Calculated properties

1. amorphous In-Zn oxide (In:Zn = 5:1), O atom (bonded to 4 In; 2.79 Å from the defect) at interstitial H (charge -1; as H on metal; nearest metals In at 1.9 Å, In at 2.0 Å, In at 2.2 Å, In at 3.2 Å and Zn at 3.3 Å): r2SCAN meta-GGA (remark: such values missed their lab check; a learned potential made the glass; usually not the lowest form at this charge) C_Q (e²qQ/h) of ¹⁷O 2.16 MHz, EFG tensor asymmetry 0.64
2. amorphous InGaZnO4, O atom (bonded to 2 In, 1 Ga and 1 Zn; 2.76 Å from the defect) at interstitial H (charge -1; as H on metal; nearest metals Ga at 1.6 Å, Zn at 1.7 Å, In at 2.9 Å, Zn at 3.0 Å and Zn at 3.5 Å): LAK on r2SCAN geometries (remark: such values missed their lab check; a learned potential made the glass; usually not the lowest form at this charge; includes a lasting rearrangement of the glass; the sign means little, as η is near 1) C_Q (e²qQ/h) of ¹⁷O -2.65 MHz
3. amorphous In-Ga oxide (In:Ga = 2:1), O atom (bonded to 2 In and 1 Ga; to 2 In and 2 Ga without the defect; 2.52 Å from the defect) at interstitial H (charge -1; as a hydroxyl; nearest metals Ga at 2.3 Å, In at 2.6 Å, Ga at 2.7 Å, In at 3.0 Å and Ga at 3.5 Å): LAK on r2SCAN geometries (remark: such values missed their lab check; a learned potential made the glass; it may ionize in a larger cell; metals trap two of the electrons, and in HSE06 such forms are almost never as stable as charge +1; includes a lasting rearrangement of the glass) C_Q (e²qQ/h) of ¹⁷O 4.83 MHz
4. a-In–Ga–Zn–O with cation ratio In:Ga:Zn = 4:1:1, O atom (bonded to 2 In and 1 Ga; 3.71 Å from the defect) at an O vacancy holding two H (charge +2; as one H on metal and a hydroxyl; the missing O was bonded to 3 In and 1 Zn; nearest metals Zn at 1.9 Å, In at 2.1 Å, In at 2.2 Å, In at 2.4 Å and In at 3.6 Å): r2SCAN meta-GGA (remark: such values missed their lab check; a learned potential made the glass) C_Q (e²qQ/h) of ¹⁷O 4.92 MHz, EFG tensor asymmetry 0.86
5. a-In–Ga–Zn–O with cation ratio In:Ga:Zn = 2:1:1, O atom (bonded to 3 In and 1 Zn at 1.89 to 2.22 Å), pristine, quenched model 5: LAK on r2SCAN geometries (remark: such values missed their lab check; a learned potential made the glass) C_Q (e²qQ/h) of ¹⁷O 1.50 MHz
6. a-InGaO (In:Ga = 1:1), O atom (neighbours Ga at 1.87 Å (which has 5 O), Ga at 1.89 Å (5 O), In at 2.07 Å (5 O); 3.64 Å from the defect) at an O vacancy (charge +2; the missing O was bonded to 3 In; nearest metals In at 1.9 Å, In at 2.3 Å, In at 2.4 Å, In at 3.1 Å and Ga at 3.2 Å): HSE06 on r2SCAN geometries (remark: such values missed their lab check; a learned potential made the glass) C_Q (e²qQ/h) of ¹⁷O 4.41 MHz, EFG tensor asymmetry 0.34
7. a-In–Ga–Zn–O with cation ratio In:Ga:Zn = 1:1:2, O atom (bonded to 2 Ga and 1 Zn at 1.86 to 1.92 Å), pristine, quenched model 4: LAK on r2SCAN geometries (remark: such values missed their lab check; a learned potential made the glass) C_Q (e²qQ/h) of ¹⁷O 3.30 MHz
8. a-In–Ga–Zn–O with cation ratio In:Ga:Zn = 5:1:6, O atom (bonded to 1 In, 1 Ga and 1 Zn; 2.83 Å from the defect) at an O vacancy holding one H (charge +1; as H on metal; the missing O was bonded to 1 In, 1 Ga and 2 Zn; nearest metals Zn at 1.9 Å, In at 2.0 Å, Ga at 2.9 Å, Zn at 3.5 Å and Zn at 3.6 Å): LAK on r2SCAN geometries (remark: such values missed their lab check; a learned potential made the glass; includes a lasting rearrangement of the glass) C_Q (e²qQ/h) of ¹⁷O 3.18 MHz
9. a-In–Ga–Zn–O with cation ratio In:Ga:Zn = 10:1:1, O atom (bonded to 3 In and 1 Zn at 1.96 to 2.28 Å), pristine, quenched model 3: HSE06 on r2SCAN geometries (remark: such values missed their lab check; a learned potential made the glass) C_Q (e²qQ/h) of ¹⁷O 3.84 MHz
10. a-In–Ga–Zn–O with cation ratio In:Ga:Zn = 1:3:6, O atom (bonded to 2 Ga and 1 Zn; 3.85 Å from the defect) at an O vacancy (charge 0; the missing O was bonded to 1 Ga and 3 Zn; nearest metals Zn at 1.5 Å, Ga at 1.5 Å, Zn at 2.0 Å, Zn at 2.3 Å and Zn at 3.4 Å): HSE06 on r2SCAN geometries (remark: such values missed their lab check; a learned potential made the glass) C_Q (e²qQ/h) of ¹⁷O 5.10 MHz
11. a-InZnO (In:Zn = 1:1), O atom (bonded to 1 In and 3 Zn; 3.10 Å from the defect) at an O vacancy holding one H (charge +1; as H on metal; the missing O was bonded to 1 In and 3 Zn; nearest metals Zn at 1.9 Å, Zn at 2.0 Å, Zn at 2.2 Å, In at 2.4 Å and Zn at 3.0 Å): r2SCAN meta-GGA (remark: such values missed their lab check; a learned potential made the glass) C_Q (e²qQ/h) of ¹⁷O 2.38 MHz, EFG tensor asymmetry 0.02
12. a-In–Ga–Zn–O with cation ratio In:Ga:Zn = 1:3:2, O atom (bonded to 1 In, 2 Ga and 1 Zn; to 1 In, 1 Ga and 2 Zn without the defect; 3.84 Å from the defect) at interstitial H (charge -1; as H on metal; nearest metals Ga at 1.6 Å, Ga at 2.4 Å, Zn at 2.4 Å, Ga at 2.8 Å and Zn at 2.9 Å): r2SCAN meta-GGA (remark: such values missed their lab check; a learned potential made the glass; usually not the lowest form at this charge; includes a lasting rearrangement of the glass) C_Q (e²qQ/h) of ¹⁷O -1.70 MHz, EFG tensor asymmetry 0.41
13. amorphous In2O3, O atom (bonded to 3 In at 2.08 to 2.20 Å), defect-free, quenched sample 3: r2SCAN with semicore states (remark: such values missed their lab check; a learned potential made the glass) C_Q (e²qQ/h) of ¹⁷O 5.63 MHz
14. a-In–Ga–Zn–O with cation ratio In:Ga:Zn = 4:2:3, O atom (bonded to 2 In and 2 Zn; 2.52 Å from the defect) at interstitial H (charge +1; as a hydroxyl; nearest metals Zn at 2.3 Å, Zn at 2.4 Å, Zn at 2.4 Å, In at 2.5 Å and Ga at 3.0 Å): r2SCAN meta-GGA (remark: such values missed their lab check; a learned potential made the glass) C_Q (e²qQ/h) of ¹⁷O 2.90 MHz, EFG tensor asymmetry 0.35
15. a-In–Ga–Zn–O with cation ratio In:Ga:Zn = 1:4:1, O atom (bonded to 1 In and 2 Ga at 1.83 to 2.14 Å) (the 2nd highest in coupling of 3 such), pristine, quenched model 2: r2SCAN meta-GGA (remark: such values missed their lab check; a learned potential made the glass) C_Q (e²qQ/h) of ¹⁷O 6.25 MHz, EFG tensor asymmetry 0.37
16. amorphous In-Ga-Zn oxide (In:Ga:Zn = 5:1:3), O atom (bonded to 2 In and 2 Zn; 3.95 Å from the defect) at interstitial H (charge -1; as a hydroxyl; nearest metals Ga at 2.4 Å, Ga at 2.5 Å, In at 2.6 Å, Zn at 3.0 Å and In at 3.1 Å): r2SCAN meta-GGA (remark: such values missed their lab check; a learned potential made the glass; it may ionize in a larger cell; metals trap two of the electrons, and in HSE06 such forms are almost never as stable as charge +1; includes a lasting rearrangement of the glass) C_Q (e²qQ/h) of ¹⁷O -2.47 MHz, EFG tensor asymmetry 0.59
17. a-In–Ga–Zn–O with cation ratio In:Ga:Zn = 3:1:2, O atom (bonded to 3 In and 1 Zn; 3.95 Å from the defect) at an O vacancy holding one H (charge +1; as H on metal; the missing O was bonded to 2 In, 1 Ga and 1 Zn; nearest metals In at 2.0 Å, In at 2.2 Å, Ga at 2.3 Å, Zn at 2.9 Å and Ga at 3.3 Å): HSE06 on r2SCAN geometries (remark: such values missed their lab check; a learned potential made the glass) C_Q (e²qQ/h) of ¹⁷O 1.39 MHz
18. a-InZnO (In:Zn = 1:3), O atom (bonded to 1 In and 3 Zn; 2.81 Å from the defect) at interstitial H (charge -1; as H on metal; nearest metals Zn at 1.7 Å, Zn at 1.8 Å, In at 2.7 Å, Zn at 2.7 Å and Zn at 2.9 Å): HSE06 on r2SCAN geometries (remark: such values missed their lab check; a learned potential made the glass; usually not the lowest form at this charge) C_Q (e²qQ/h) of ¹⁷O 1.71 MHz
19. amorphous In-Ga oxide (In:Ga = 3:1), O atom (bonded to 4 In; 3.53 Å from the defect) at interstitial H (charge -1; as a hydroxyl; nearest metals In at 2.6 Å, Ga at 2.8 Å, Ga at 2.8 Å, In at 2.9 Å and Ga at 3.0 Å): LAK on r2SCAN geometries (remark: such values missed their lab check; a learned potential made the glass; it may ionize in a larger cell; metals trap two of the electrons, and in HSE06 such forms are almost never as stable as charge +1) C_Q (e²qQ/h) of ¹⁷O -2.03 MHz
20. a-In–Ga–Zn–O with cation ratio In:Ga:Zn = 2:3:1, O atom (bonded to 2 Ga and 1 Zn; to 1 In, 1 Ga and 1 Zn without the defect; 3.40 Å from the defect) at an O vacancy holding one H (charge -1; as H on metal; the missing O was bonded to 1 In, 2 Ga and 1 Zn; nearest metals Zn at 1.5 Å, Ga at 1.8 Å, Ga at 2.1 Å, Zn at 2.6 Å and In at 3.6 Å): r2SCAN meta-GGA (remark: such values missed their lab check; a learned potential made the glass; metals trap two of the electrons, and in HSE06 such forms are almost never as stable as charge +1) C_Q (e²qQ/h) of ¹⁷O 5.00 MHz, EFG tensor asymmetry 0.28
21. amorphous In-Zn oxide (In:Zn = 1:5), O atom (bonded to 2 In and 2 Zn; 3.82 Å from the defect) at interstitial H (charge -1; as a hydroxyl; nearest metals Zn at 2.3 Å, Zn at 2.3 Å, In at 2.5 Å, Zn at 2.6 Å and Zn at 2.6 Å): HSE06 on r2SCAN geometries (remark: such values missed their lab check; a learned potential made the glass; it may ionize in a larger cell; metals trap two of the electrons, and in HSE06 such forms are almost never as stable as charge +1; includes a lasting rearrangement of the glass) C_Q (e²qQ/h) of ¹⁷O 2.43 MHz
22. a-In–Ga–Zn–O with cation ratio In:Ga:Zn = 2:2:1, O atom (bonded to 2 Ga and 1 Zn; 3.31 Å from the defect) at interstitial H (charge -1; as a hydroxyl; nearest metals In at 2.5 Å, Zn at 2.5 Å, In at 2.9 Å, Zn at 3.0 Å and In at 3.2 Å): LAK on r2SCAN geometries (remark: such values missed their lab check; a learned potential made the glass; metals trap two of the electrons, and in HSE06 such forms are almost never as stable as charge +1; includes a lasting rearrangement of the glass) C_Q (e²qQ/h) of ¹⁷O 4.99 MHz